r2SCAN+rVV10 predicts that the rubidium gallium fluoride RbGa3F8 (P4/nmm) has a self-trapping energy of the hole polaron of 1.63 eV and a self-trapped hole level depth of 3.13 eV.

r2SCAN+D4 gives GeSe (Ama2) a formation energy per atom of -0.20 eV atom⁻¹. Experimentally, GeSe (Pnma) has a formation enthalpy of -50.3 kJ/mol (298.15 K, fluorine combustion calorimetry).

r²SCAN gives the hafnium zirconium oxide Hf3Zr5O15 (P1) a magnetic moment per atom of 0.00 μ_B/atom.

r2SCANh gives the lithium strontium boride Li2Sr3B26 (Cmmm) a volume of 9.7 Å³ per atom.